Relaxed structures from a DFT study of an adlayer of atomic F on Al-terminated NiAl(100)

They can include metastable forms and reference structures, such as a clean host or a free molecule. Learned potentials proposed many of the starting structures, and made any amorphous part.

A slab (Al48F12Ni36), relaxed in rev-vdW-DF2 with the first 48 atoms held:
96
Lattice="10.3862 0 0 -3.9947 9.5872 0 0 0 25" pbc="T T F"
Al 1.997 0.4 6
Al 5.992 1.198 6
Al -0.399 1.997 6
Al 3.595 2.796 6
Al 7.59 3.595 6
Al 1.198 4.394 6
Al 5.193 5.193 6
Al -1.198 5.992 6
Al 2.796 6.791 6
Al 6.791 7.59 6
Al 0.399 8.389 6
Al 4.394 9.188 6
Ni 0 0 7.44
Ni 3.995 0.799 7.44
Ni 7.989 1.598 7.44
Ni 1.598 2.397 7.44
Ni 5.593 3.196 7.44
Ni -0.799 3.995 7.44
Ni 3.196 4.794 7.44
Ni 7.19 5.593 7.44
Ni 0.799 6.392 7.44
Ni 4.794 7.19 7.44
Ni -1.598 7.989 7.44
Ni 2.397 8.788 7.44
Al 1.997 0.4 8.881
Al 5.992 1.198 8.881
Al -0.399 1.997 8.881
Al 3.595 2.796 8.881
Al 7.59 3.595 8.881
Al 1.198 4.394 8.881
Al 5.193 5.193 8.881
Al -1.198 5.992 8.881
Al 2.796 6.791 8.881
Al 6.791 7.59 8.881
Al 0.399 8.389 8.881
Al 4.394 9.188 8.881
Ni 0 0 10.321
Ni 3.995 0.799 10.321
Ni 7.989 1.598 10.321
Ni 1.598 2.397 10.321
Ni 5.593 3.196 10.321
Ni -0.799 3.995 10.321
Ni 3.196 4.794 10.321
Ni 7.19 5.593 10.321
Ni 0.799 6.392 10.321
Ni 4.794 7.19 10.321
Ni -1.598 7.989 10.321
Ni 2.397 8.788 10.321
Al 1.979 0.42 11.727
Al 5.974 1.183 11.721
Al 3.606 2.783 11.72
Al 1.201 4.389 11.712
Al -1.193 6.015 11.719
Al 2.817 6.785 11.709
Al 6.788 7.585 11.718
Al 4.386 9.19 11.717
Al -0.415 2.009 11.755
Al 7.603 3.603 11.752
Al 5.213 5.191 11.766
Al 0.392 8.372 11.755
Ni 3.22 4.806 13.146
Ni 0.868 6.377 13.109
Ni -1.639 8.058 13.138
Ni 2.389 8.738 13.136
Ni 3.951 0.695 13.197
Ni 7.972 1.595 13.184
Ni 1.562 2.408 13.184
Ni 5.629 3.202 13.189
Ni -0.784 4.042 13.207
Ni 7.211 5.604 13.202
Ni 4.789 7.196 13.151
Ni 6.375 9.586 13.166
Al 5.972 1.158 14.482
Al 3.564 2.733 14.452
Al 1.223 4.408 14.542
Al -1.141 6.087 14.474
Al 6.757 7.568 14.548
Al 4.385 9.191 14.533
Al 1.889 0.443 14.727
Al -0.451 2.026 14.723
Al 7.619 3.622 14.718
Al 2.86 6.773 14.687
Al 5.07 4.899 14.988
Al 0.387 8.497 15.278
F 0.685 1.248 15.939
F 8.771 2.825 15.949
F 4.075 6.08 15.948
F -0.58 6.965 15.933
F 5.39 0.397 16.01
F 4.119 3.49 15.974
F 6.533 4.422 16.012
F 1.814 7.518 15.979
F -1.049 9.399 16.075
F 1.208 4.425 16.228
F 6.852 7.499 16.225
F 4.32 9.322 16.211

A slab (Al48F12Ni36), relaxed in rev-vdW-DF2 with the first 48 atoms held:
96
Lattice="10.3862 0 0 -3.9947 9.5872 0 0 0 25" pbc="T T F"
Al 1.997 0.4 6
Al 5.992 1.198 6
Al -0.399 1.997 6
Al 3.595 2.796 6
Al 7.59 3.595 6
Al 1.198 4.394 6
Al 5.193 5.193 6
Al -1.198 5.992 6
Al 2.796 6.791 6
Al 6.791 7.59 6
Al 0.399 8.389 6
Al 4.394 9.188 6
Ni 0 0 7.44
Ni 3.995 0.799 7.44
Ni 7.989 1.598 7.44
Ni 1.598 2.397 7.44
Ni 5.593 3.196 7.44
Ni -0.799 3.995 7.44
Ni 3.196 4.794 7.44
Ni 7.19 5.593 7.44
Ni 0.799 6.392 7.44
Ni 4.794 7.19 7.44
Ni -1.598 7.989 7.44
Ni 2.397 8.788 7.44
Al 1.997 0.4 8.881
Al 5.992 1.198 8.881
Al -0.399 1.997 8.881
Al 3.595 2.796 8.881
Al 7.59 3.595 8.881
Al 1.198 4.394 8.881
Al 5.193 5.193 8.881
Al -1.198 5.992 8.881
Al 2.796 6.791 8.881
Al 6.791 7.59 8.881
Al 0.399 8.389 8.881
Al 4.394 9.188 8.881
Ni 0 0 10.321
Ni 3.995 0.799 10.321
Ni 7.989 1.598 10.321
Ni 1.598 2.397 10.321
Ni 5.593 3.196 10.321
Ni -0.799 3.995 10.321
Ni 3.196 4.794 10.321
Ni 7.19 5.593 10.321
Ni 0.799 6.392 10.321
Ni 4.794 7.19 10.321
Ni -1.598 7.989 10.321
Ni 2.397 8.788 10.321
Al 1.983 0.431 11.74
Al 5.972 1.184 11.75
Al 3.593 2.784 11.704
Al 1.183 4.429 11.72
Al 5.222 5.173 11.737
Al -1.2 6.018 11.734
Al 2.814 6.782 11.697
Al 6.809 7.566 11.722
Al 4.404 9.172 11.706
Al -0.424 2.005 11.754
Al 7.602 3.575 11.765
Al 0.401 8.414 11.764
Ni 5.602 3.188 13.127
Ni 3.231 4.784 13.091
Ni 4.848 7.117 13.148
Ni 2.464 8.749 13.124
Ni 6.382 9.568 13.141
Ni 3.958 0.785 13.231
Ni 7.944 1.546 13.176
Ni 1.537 2.468 13.172
Ni -0.795 4.038 13.175
Ni 7.196 5.513 13.226
Ni 0.836 6.497 13.2
Ni -1.6 8.07 13.157
Al 3.559 2.77 14.457
Al 1.213 4.461 14.531
Al -1.187 6.019 14.511
Al 2.847 6.779 14.504
Al 6.792 7.555 14.53
Al 4.434 9.151 14.528
Al 1.765 0.555 14.71
Al 5.901 0.927 14.689
Al -0.539 2.107 14.689
Al 7.316 3.407 14.942
Al 4.962 5.06 14.941
Al -0.051 8.444 15.03
F 0.554 1.339 15.924
F 8.79 2.993 15.949
F 4.067 3.612 15.939
F 3.847 6.186 15.941
F 6.425 2.06 15.96
F 6.401 4.635 16.004
F -0.543 6.926 15.989
F 1.271 9.243 15.96
F -1.28 9.426 16.059
F 1.183 4.413 16.216
F 6.833 7.532 16.211
F 4.249 9.295 16.197

A slab (Al48F12Ni36), relaxed in rev-vdW-DF2 with the first 48 atoms held:
96
Lattice="10.3862 0 0 -3.9947 9.5872 0 0 0 25" pbc="T T F"
Al 1.997 0.4 6
Al 5.992 1.198 6
Al -0.399 1.997 6
Al 3.595 2.796 6
Al 7.59 3.595 6
Al 1.198 4.394 6
Al 5.193 5.193 6
Al -1.198 5.992 6
Al 2.796 6.791 6
Al 6.791 7.59 6
Al 0.399 8.389 6
Al 4.394 9.188 6
Ni 0 0 7.44
Ni 3.995 0.799 7.44
Ni 7.989 1.598 7.44
Ni 1.598 2.397 7.44
Ni 5.593 3.196 7.44
Ni -0.799 3.995 7.44
Ni 3.196 4.794 7.44
Ni 7.19 5.593 7.44
Ni 0.799 6.392 7.44
Ni 4.794 7.19 7.44
Ni -1.598 7.989 7.44
Ni 2.397 8.788 7.44
Al 1.997 0.4 8.881
Al 5.992 1.198 8.881
Al -0.399 1.997 8.881
Al 3.595 2.796 8.881
Al 7.59 3.595 8.881
Al 1.198 4.394 8.881
Al 5.193 5.193 8.881
Al -1.198 5.992 8.881
Al 2.796 6.791 8.881
Al 6.791 7.59 8.881
Al 0.399 8.389 8.881
Al 4.394 9.188 8.881
Ni 0 0 10.321
Ni 3.995 0.799 10.321
Ni 7.989 1.598 10.321
Ni 1.598 2.397 10.321
Ni 5.593 3.196 10.321
Ni -0.799 3.995 10.321
Ni 3.196 4.794 10.321
Ni 7.19 5.593 10.321
Ni 0.799 6.392 10.321
Ni 4.794 7.19 10.321
Ni -1.598 7.989 10.321
Ni 2.397 8.788 10.321
Al 1.996 0.407 11.734
Al 5.993 1.2 11.716
Al -0.392 1.999 11.734
Al 3.597 2.789 11.719
Al 1.191 4.393 11.718
Al 5.192 5.201 11.734
Al -1.198 5.993 11.716
Al 2.804 6.792 11.734
Al 6.793 7.583 11.718
Al 4.387 9.187 11.718
Al 7.591 3.597 11.753
Al 0.401 8.391 11.753
Ni 8.012 1.613 13.143
Ni 5.598 3.224 13.143
Ni 0.822 6.407 13.144
Ni -1.592 8.017 13.143
Ni 0.002 0.003 13.151
Ni 3.975 0.781 13.182
Ni 1.597 2.396 13.171
Ni -0.806 3.97 13.178
Ni 3.198 4.797 13.151
Ni 7.17 5.574 13.182
Ni 4.793 7.19 13.171
Ni 2.39 8.764 13.178
Al 5.948 1.132 14.477
Al 3.601 2.807 14.53
Al 1.207 4.405 14.53
Al -1.242 5.926 14.477
Al 6.797 7.601 14.53
Al 4.402 9.198 14.53
Al 1.991 0.416 14.724
Al -0.388 2.003 14.723
Al 5.187 5.21 14.724
Al 2.808 6.797 14.723
Al 7.418 3.346 14.976
Al 0.227 8.14 14.976
F 0.793 1.198 15.916
F 3.989 5.992 15.917
F 6.498 1.958 15.953
F 8.901 2.85 15.97
F 6.388 4.521 15.973
F -0.693 6.752 15.953
F 1.71 7.645 15.97
F -0.804 9.314 15.973
F 3.695 2.782 16.209
F 1.14 4.475 16.209
F 6.891 7.576 16.209
F 4.336 9.269 16.209

A slab (Al48F14Ni36), relaxed in rev-vdW-DF2 with the first 48 atoms held:
98
Lattice="10.3862 0 0 -3.9947 9.5872 0 0 0 25" pbc="T T F"
Al 1.997 0.4 6
Al 5.992 1.198 6
Al -0.399 1.997 6
Al 3.595 2.796 6
Al 7.59 3.595 6
Al 1.198 4.394 6
Al 5.193 5.193 6
Al -1.198 5.992 6
Al 2.796 6.791 6
Al 6.791 7.59 6
Al 0.399 8.389 6
Al 4.394 9.188 6
Ni 0 0 7.44
Ni 3.995 0.799 7.44
Ni 7.989 1.598 7.44
Ni 1.598 2.397 7.44
Ni 5.593 3.196 7.44
Ni -0.799 3.995 7.44
Ni 3.196 4.794 7.44
Ni 7.19 5.593 7.44
Ni 0.799 6.392 7.44
Ni 4.794 7.19 7.44
Ni -1.598 7.989 7.44
Ni 2.397 8.788 7.44
Al 1.997 0.4 8.881
Al 5.992 1.198 8.881
Al -0.399 1.997 8.881
Al 3.595 2.796 8.881
Al 7.59 3.595 8.881
Al 1.198 4.394 8.881
Al 5.193 5.193 8.881
Al -1.198 5.992 8.881
Al 2.796 6.791 8.881
Al 6.791 7.59 8.881
Al 0.399 8.389 8.881
Al 4.394 9.188 8.881
Ni 0 0 10.321
Ni 3.995 0.799 10.321
Ni 7.989 1.598 10.321
Ni 1.598 2.397 10.321
Ni 5.593 3.196 10.321
Ni -0.799 3.995 10.321
Ni 3.196 4.794 10.321
Ni 7.19 5.593 10.321
Ni 0.799 6.392 10.321
Ni 4.794 7.19 10.321
Ni -1.598 7.989 10.321
Ni 2.397 8.788 10.321
Al 2.004 0.41 11.746
Al 6 1.181 11.733
Al -0.405 1.991 11.731
Al 3.572 2.828 11.717
Al 7.572 3.569 11.749
Al 1.161 4.418 11.718
Al 5.167 5.162 11.749
Al -1.222 6.018 11.733
Al 2.797 6.783 11.717
Al 6.841 7.571 11.742
Al 4.444 9.175 11.702
Al 0.431 8.432 11.777
Ni 3.97 0.917 13.096
Ni 8.005 1.557 13.149
Ni 1.55 2.421 13.146
Ni 5.57 3.139 13.138
Ni 3.126 4.828 13.144
Ni 4.834 7.142 13.125
Ni 2.533 8.748 13.102
Ni -0.866 3.972 13.162
Ni 7.071 5.466 13.213
Ni 0.783 6.481 13.168
Ni -3.926 9.583 13.17
Ni -1.44 8.141 13.297
Al -1.282 5.94 14.442
Al 1.147 4.422 14.503
Al 6.848 7.58 14.488
Al 4.45 9.164 14.52
Al 5.908 0.98 14.601
Al 3.564 2.868 14.604
Al -0.426 2.017 14.694
Al 2.806 6.808 14.678
Al 7.473 3.36 14.923
Al 1.993 0.52 14.968
Al 5.229 5.182 14.99
Al 0.11 8.033 15.426
F 1.065 9.548 15.844
F 2.948 1.797 15.905
F 6.516 2.067 15.891
F 4.334 3.852 15.901
F 4.083 6.29 15.905
F 0.536 1.111 15.956
F 8.924 2.883 15.954
F 6.691 4.615 16.016
F 1.654 7.219 16.037
F -0.781 6.499 16.082
F 1.228 4.272 16.18
F 6.661 7.391 16.156
F -1.291 8.944 16.206
F 4.205 9.262 16.183

A slab (Al48F14Ni36), relaxed in rev-vdW-DF2 with the first 48 atoms held:
98
Lattice="10.3862 0 0 -3.9947 9.5872 0 0 0 25" pbc="T T F"
Al 1.997 0.4 6
Al 5.992 1.198 6
Al -0.399 1.997 6
Al 3.595 2.796 6
Al 7.59 3.595 6
Al 1.198 4.394 6
Al 5.193 5.193 6
Al -1.198 5.992 6
Al 2.796 6.791 6
Al 6.791 7.59 6
Al 0.399 8.389 6
Al 4.394 9.188 6
Ni 0 0 7.44
Ni 3.995 0.799 7.44
Ni 7.989 1.598 7.44
Ni 1.598 2.397 7.44
Ni 5.593 3.196 7.44
Ni -0.799 3.995 7.44
Ni 3.196 4.794 7.44
Ni 7.19 5.593 7.44
Ni 0.799 6.392 7.44
Ni 4.794 7.19 7.44
Ni -1.598 7.989 7.44
Ni 2.397 8.788 7.44
Al 1.997 0.4 8.881
Al 5.992 1.198 8.881
Al -0.399 1.997 8.881
Al 3.595 2.796 8.881
Al 7.59 3.595 8.881
Al 1.198 4.394 8.881
Al 5.193 5.193 8.881
Al -1.198 5.992 8.881
Al 2.796 6.791 8.881
Al 6.791 7.59 8.881
Al 0.399 8.389 8.881
Al 4.394 9.188 8.881
Ni 0 0 10.321
Ni 3.995 0.799 10.321
Ni 7.989 1.598 10.321
Ni 1.598 2.397 10.321
Ni 5.593 3.196 10.321
Ni -0.799 3.995 10.321
Ni 3.196 4.794 10.321
Ni 7.19 5.593 10.321
Ni 0.799 6.392 10.321
Ni 4.794 7.19 10.321
Ni -1.598 7.989 10.321
Ni 2.397 8.788 10.321
Al 2.005 0.396 11.733
Al 5.992 1.199 11.738
Al -0.406 2.003 11.733
Al 3.607 2.786 11.708
Al 1.185 4.401 11.707
Al 5.201 5.19 11.733
Al -1.198 5.993 11.738
Al 2.79 6.796 11.733
Al 6.803 7.581 11.708
Al 4.381 9.195 11.708
Al 7.589 3.595 11.773
Al 0.399 8.387 11.773
Ni 1.601 2.401 13.127
Ni 3.193 4.789 13.123
Ni 4.796 7.195 13.126
Ni 6.389 9.584 13.124
Ni 3.999 0.792 13.162
Ni 7.99 1.597 13.155
Ni 5.591 3.197 13.155
Ni -0.805 3.997 13.161
Ni 7.195 5.589 13.161
Ni 0.8 6.388 13.154
Ni -1.599 7.991 13.156
Ni 2.392 8.792 13.16
Al 3.581 2.805 14.511
Al 1.212 4.383 14.511
Al 6.776 7.599 14.511
Al 4.408 9.178 14.511
Al 1.956 0.426 14.665
Al 5.997 1.205 14.669
Al -0.361 1.971 14.664
Al 5.151 5.22 14.664
Al -1.194 5.999 14.669
Al 2.834 6.764 14.663
Al 7.598 3.611 15.317
Al 0.405 8.407 15.317
F 0.795 1.197 15.864
F 3.991 5.99 15.863
F 5.327 0.203 16.017
F 6.671 2.22 16.003
F 9.047 2.636 15.996
F 6.142 4.574 15.996
F -1.863 4.997 16.016
F -0.52 7.014 16.002
F 1.855 7.431 15.993
F -1.05 9.368 15.999
F 3.681 2.749 16.186
F 1.119 4.457 16.186
F 6.877 7.542 16.186
F 4.314 9.25 16.186

A slab (Al48F14Ni36), relaxed in rev-vdW-DF2 with the first 48 atoms held:
98
Lattice="10.3862 0 0 -3.9947 9.5872 0 0 0 25" pbc="T T F"
Al 1.997 0.4 6
Al 5.992 1.198 6
Al -0.399 1.997 6
Al 3.595 2.796 6
Al 7.59 3.595 6
Al 1.198 4.394 6
Al 5.193 5.193 6
Al -1.198 5.992 6
Al 2.796 6.791 6
Al 6.791 7.59 6
Al 0.399 8.389 6
Al 4.394 9.188 6
Ni 0 0 7.44
Ni 3.995 0.799 7.44
Ni 7.989 1.598 7.44
Ni 1.598 2.397 7.44
Ni 5.593 3.196 7.44
Ni -0.799 3.995 7.44
Ni 3.196 4.794 7.44
Ni 7.19 5.593 7.44
Ni 0.799 6.392 7.44
Ni 4.794 7.19 7.44
Ni -1.598 7.989 7.44
Ni 2.397 8.788 7.44
Al 1.997 0.4 8.881
Al 5.992 1.198 8.881
Al -0.399 1.997 8.881
Al 3.595 2.796 8.881
Al 7.59 3.595 8.881
Al 1.198 4.394 8.881
Al 5.193 5.193 8.881
Al -1.198 5.992 8.881
Al 2.796 6.791 8.881
Al 6.791 7.59 8.881
Al 0.399 8.389 8.881
Al 4.394 9.188 8.881
Ni 0 0 10.321
Ni 3.995 0.799 10.321
Ni 7.989 1.598 10.321
Ni 1.598 2.397 10.321
Ni 5.593 3.196 10.321
Ni -0.799 3.995 10.321
Ni 3.196 4.794 10.321
Ni 7.19 5.593 10.321
Ni 0.799 6.392 10.321
Ni 4.794 7.19 10.321
Ni -1.598 7.989 10.321
Ni 2.397 8.788 10.321
Al -0.413 2.017 11.725
Al 3.588 2.792 11.737
Al 1.165 4.406 11.7
Al 5.166 5.145 11.741
Al -1.252 6.037 11.729
Al 2.778 6.78 11.71
Al 6.819 7.589 11.736
Al 4.45 9.176 11.723
Al 2.05 0.424 11.758
Al 6.023 1.182 11.758
Al 7.571 3.569 11.768
Al 0.428 8.416 11.788
Ni 0.1 0.079 13.125
Ni 1.552 2.43 13.146
Ni -0.856 4.042 13.139
Ni 3.12 4.803 13.135
Ni 0.738 6.404 13.115
Ni 4.779 7.11 13.093
Ni 2.533 8.751 13.105
Ni 4.089 0.865 13.161
Ni 8.025 1.54 13.184
Ni 5.577 3.136 13.154
Ni 7.017 5.445 13.276
Ni -1.422 8.232 13.39
Al -1.322 5.994 14.449
Al 6.839 7.582 14.409
Al 1.142 4.42 14.506
Al 3.571 2.811 14.595
Al 2.705 6.815 14.623
Al 4.592 9.07 14.6
Al -0.501 2.116 14.671
Al 6.135 0.805 14.876
Al 7.353 3.488 14.94
Al 5.068 5.174 14.92
Al 1.871 0.55 14.991
Al -0.049 8.133 15.488
F 5.881 8.221 15.822
F 2.872 1.793 15.902
F 6.401 2.221 15.944
F 8.82 3.006 15.938
F 4.216 3.863 15.903
F 3.966 6.323 15.892
F 4.914 0.029 15.987
F 0.415 1.221 15.973
F 1.54 7.29 15.962
F 3.547 9.537 15.97
F 6.522 4.759 16.052
F -0.853 6.543 16.121
F 1.169 4.324 16.19
F -1.484 8.982 16.312

A slab (Al48F14Ni36), relaxed in rev-vdW-DF2 with the first 48 atoms held:
98
Lattice="10.3862 0 0 -3.9947 9.5872 0 0 0 25" pbc="T T F"
Al 1.997 0.4 6
Al 5.992 1.198 6
Al -0.399 1.997 6
Al 3.595 2.796 6
Al 7.59 3.595 6
Al 1.198 4.394 6
Al 5.193 5.193 6
Al -1.198 5.992 6
Al 2.796 6.791 6
Al 6.791 7.59 6
Al 0.399 8.389 6
Al 4.394 9.188 6
Ni 0 0 7.44
Ni 3.995 0.799 7.44
Ni 7.989 1.598 7.44
Ni 1.598 2.397 7.44
Ni 5.593 3.196 7.44
Ni -0.799 3.995 7.44
Ni 3.196 4.794 7.44
Ni 7.19 5.593 7.44
Ni 0.799 6.392 7.44
Ni 4.794 7.19 7.44
Ni -1.598 7.989 7.44
Ni 2.397 8.788 7.44
Al 1.997 0.4 8.881
Al 5.992 1.198 8.881
Al -0.399 1.997 8.881
Al 3.595 2.796 8.881
Al 7.59 3.595 8.881
Al 1.198 4.394 8.881
Al 5.193 5.193 8.881
Al -1.198 5.992 8.881
Al 2.796 6.791 8.881
Al 6.791 7.59 8.881
Al 0.399 8.389 8.881
Al 4.394 9.188 8.881
Ni 0 0 10.321
Ni 3.995 0.799 10.321
Ni 7.989 1.598 10.321
Ni 1.598 2.397 10.321
Ni 5.593 3.196 10.321
Ni -0.799 3.995 10.321
Ni 3.196 4.794 10.321
Ni 7.19 5.593 10.321
Ni 0.799 6.392 10.321
Ni 4.794 7.19 10.321
Ni -1.598 7.989 10.321
Ni 2.397 8.788 10.321
Al 5.998 1.211 11.729
Al -0.375 1.955 11.701
Al 7.578 3.579 11.724
Al 1.183 4.416 11.734
Al 5.186 5.189 11.713
Al 2.771 6.802 11.688
Al 4.424 9.183 11.688
Al 2.016 0.371 11.772
Al 3.579 2.816 11.752
Al -1.201 6.003 11.818
Al 6.824 7.566 11.787
Al 0.355 8.406 11.77
Ni 4.035 0.859 13.132
Ni 8.032 1.566 13.134
Ni 5.558 3.212 13.15
Ni -0.802 3.899 13.081
Ni 3.168 4.841 13.131
Ni 7.152 5.512 13.098
Ni 4.745 7.183 13.057
Ni 2.421 8.8 13.134
Ni 1.59 2.422 13.153
Ni 0.804 6.458 13.162
Ni -3.93 9.495 13.204
Ni -1.66 7.903 13.444
Al -0.384 1.976 14.51
Al 2.797 6.813 14.508
Al 4.413 9.169 14.456
Al 6.071 1.283 14.631
Al 7.645 3.586 14.623
Al 1.016 4.503 14.636
Al 5.187 5.251 14.588
Al 2.106 0.554 14.671
Al 0.522 8.53 14.686
Al 3.427 3.073 14.892
Al 6.74 7.996 15.438
Al -1.254 6.356 15.451
F 5.784 6.418 15.813
F 5.397 0.162 15.879
F 3.122 1.594 15.896
F 6.852 2.434 15.857
F 2.096 3.86 15.919
F 4.612 4.071 15.899
F 8.089 4.793 15.864
F 0.058 5.25 16
F -0.092 7.692 16.14
F 5.162 8.799 16.067
F -2.764 9.498 16.116
F -0.538 2.221 16.175
F 2.833 6.835 16.194
F -2.461 7.136 16.555

A slab (Al48F16Ni36), relaxed in rev-vdW-DF2 with the first 48 atoms held:
100
Lattice="10.3862 0 0 -3.9947 9.5872 0 0 0 25" pbc="T T F"
Al 1.997 0.4 6
Al 5.992 1.198 6
Al -0.399 1.997 6
Al 3.595 2.796 6
Al 7.59 3.595 6
Al 1.198 4.394 6
Al 5.193 5.193 6
Al -1.198 5.992 6
Al 2.796 6.791 6
Al 6.791 7.59 6
Al 0.399 8.389 6
Al 4.394 9.188 6
Ni 0 0 7.44
Ni 3.995 0.799 7.44
Ni 7.989 1.598 7.44
Ni 1.598 2.397 7.44
Ni 5.593 3.196 7.44
Ni -0.799 3.995 7.44
Ni 3.196 4.794 7.44
Ni 7.19 5.593 7.44
Ni 0.799 6.392 7.44
Ni 4.794 7.19 7.44
Ni -1.598 7.989 7.44
Ni 2.397 8.788 7.44
Al 1.997 0.4 8.881
Al 5.992 1.198 8.881
Al -0.399 1.997 8.881
Al 3.595 2.796 8.881
Al 7.59 3.595 8.881
Al 1.198 4.394 8.881
Al 5.193 5.193 8.881
Al -1.198 5.992 8.881
Al 2.796 6.791 8.881
Al 6.791 7.59 8.881
Al 0.399 8.389 8.881
Al 4.394 9.188 8.881
Ni 0 0 10.321
Ni 3.995 0.799 10.321
Ni 7.989 1.598 10.321
Ni 1.598 2.397 10.321
Ni 5.593 3.196 10.321
Ni -0.799 3.995 10.321
Ni 3.196 4.794 10.321
Ni 7.19 5.593 10.321
Ni 0.799 6.392 10.321
Ni 4.794 7.19 10.321
Ni -1.598 7.989 10.321
Ni 2.397 8.788 10.321
Al 2.004 0.358 11.72
Al 5.956 1.223 11.736
Al 3.57 2.813 11.72
Al 1.185 4.403 11.74
Al 5.234 5.203 11.72
Al 6.853 7.55 11.721
Al 4.372 9.203 11.736
Al -0.453 1.972 11.755
Al 7.584 3.59 11.763
Al -1.157 5.965 11.773
Al 2.801 6.85 11.755
Al 0.403 8.396 11.763
Ni 3.947 0.826 13.123
Ni 1.521 2.332 13.079
Ni 5.546 3.23 13.121
Ni 3.226 4.888 13.078
Ni 4.862 7.198 13.1
Ni 6.409 9.524 13.099
Ni 7.885 1.595 13.154
Ni -0.819 3.929 13.169
Ni 7.299 5.523 13.239
Ni 0.854 6.436 13.168
Ni -1.49 7.917 13.241
Ni 2.359 8.886 13.153
Al 3.504 2.857 14.532
Al 1.261 4.353 14.518
Al 6.825 7.568 14.517
Al 1.964 0.396 14.616
Al 5.183 5.224 14.616
Al 4.412 9.177 14.555
Al 5.803 1.328 14.84
Al -0.426 1.827 14.826
Al 2.944 6.881 14.824
Al -1.08 5.916 14.921
Al 7.587 3.686 15.302
Al 0.315 8.362 15.3
F 2.373 3.61 15.767
F 0.294 5 15.844
F 9.093 0.573 15.865
F 1.008 1.356 15.861
F 4.465 2.219 15.876
F 3.925 5.736 15.86
F 3.77 8.162 15.864
F 6.93 2.139 16.004
F -1.194 2.978 15.961
F 6.007 4.41 15.981
F 1.586 7.152 15.958
F -0.959 9.542 15.982
F 1.493 9.562 16.003
F 8.23 5.152 16.152
F -0.789 7.204 16.152
F 6.696 7.663 16.193

A slab (Al48F16Ni36), relaxed in rev-vdW-DF2 with the first 48 atoms held:
100
Lattice="10.3862 0 0 -3.9947 9.5872 0 0 0 25" pbc="T T F"
Al 1.997 0.4 6
Al 5.992 1.198 6
Al -0.399 1.997 6
Al 3.595 2.796 6
Al 7.59 3.595 6
Al 1.198 4.394 6
Al 5.193 5.193 6
Al -1.198 5.992 6
Al 2.796 6.791 6
Al 6.791 7.59 6
Al 0.399 8.389 6
Al 4.394 9.188 6
Ni 0 0 7.44
Ni 3.995 0.799 7.44
Ni 7.989 1.598 7.44
Ni 1.598 2.397 7.44
Ni 5.593 3.196 7.44
Ni -0.799 3.995 7.44
Ni 3.196 4.794 7.44
Ni 7.19 5.593 7.44
Ni 0.799 6.392 7.44
Ni 4.794 7.19 7.44
Ni -1.598 7.989 7.44
Ni 2.397 8.788 7.44
Al 1.997 0.4 8.881
Al 5.992 1.198 8.881
Al -0.399 1.997 8.881
Al 3.595 2.796 8.881
Al 7.59 3.595 8.881
Al 1.198 4.394 8.881
Al 5.193 5.193 8.881
Al -1.198 5.992 8.881
Al 2.796 6.791 8.881
Al 6.791 7.59 8.881
Al 0.399 8.389 8.881
Al 4.394 9.188 8.881
Ni 0 0 10.321
Ni 3.995 0.799 10.321
Ni 7.989 1.598 10.321
Ni 1.598 2.397 10.321
Ni 5.593 3.196 10.321
Ni -0.799 3.995 10.321
Ni 3.196 4.794 10.321
Ni 7.19 5.593 10.321
Ni 0.799 6.392 10.321
Ni 4.794 7.19 10.321
Ni -1.598 7.989 10.321
Ni 2.397 8.788 10.321
Al 1.969 0.417 11.709
Al 3.568 2.816 11.709
Al 5.221 5.174 11.709
Al 6.819 7.572 11.709
Al 5.976 1.174 11.762
Al -0.435 1.994 11.761
Al 7.6 3.561 11.761
Al 1.188 4.429 11.761
Al -1.162 5.996 11.761
Al 2.812 6.815 11.761
Al 0.416 8.413 11.762
Al 4.378 9.164 11.761
Ni 3.911 0.855 13.125
Ni 7.956 1.547 13.133
Ni 1.53 2.442 13.096
Ni 5.558 3.157 13.122
Ni 3.23 4.832 13.122
Ni 7.259 5.547 13.097
Ni 0.834 6.442 13.133
Ni 4.878 7.134 13.125
Ni -1.575 8.036 13.122
Ni 6.369 9.54 13.122
Ni -0.798 3.994 13.177
Ni 2.398 8.787 13.164
Al 1.831 0.512 14.585
Al 3.427 2.906 14.585
Al 5.36 5.084 14.586
Al 6.957 7.478 14.586
Al 5.662 1.316 14.839
Al -0.574 1.853 14.836
Al 7.521 3.379 14.836
Al 1.266 4.611 14.836
Al -1.025 6.138 14.835
Al 3.125 6.675 14.838
Al 0.164 8.648 14.839
Al 4.629 8.93 14.839
F 8.864 0.675 15.944
F 0.823 1.394 15.881
F 6.8 2.049 15.944
F 4.371 2.242 15.927
F 8.956 3.051 15.907
F 2.226 3.499 15.882
F 6.561 4.49 15.882
F -0.17 4.94 15.907
F 4.417 5.749 15.927
F 1.988 5.94 15.944
F -2.421 6.596 15.882
F -0.075 7.315 15.943
F 3.438 8.095 15.911
F 5.98 8.093 15.927
F -1.188 9.484 15.927
F 1.354 9.483 15.911
